First-principles data

| formula | space group | case | theory | result |
|---|---|---|---|---|
| monoclinic Ag5Zr | C2/m, monoclinic | (100)-oriented surface, 13.1 Å film | PBEsol | density of states within about 0.2 eV of the Fermi level 0.548 states/eV per atom |
| CrB-type GaSc | - | - | PBEsol | density of states within about 0.2 eV of the Fermi level 0.862 states/eV per atom; mean Fermi velocity 3.119 10⁵ m/s |
| trigonal AgAl6CuNi2 | P3m1, trigonal | - | HSE06 | density of states within about 0.2 eV of the Fermi level 0.155 states/eV per atom |
| hexagonal Cu4Sc3Si2 | P-62m, hexagonal | (10-10)-oriented surface, 16.4 Å film | vdW-DF2 | density of states within about 0.2 eV of the Fermi level 0.565 states/eV per atom |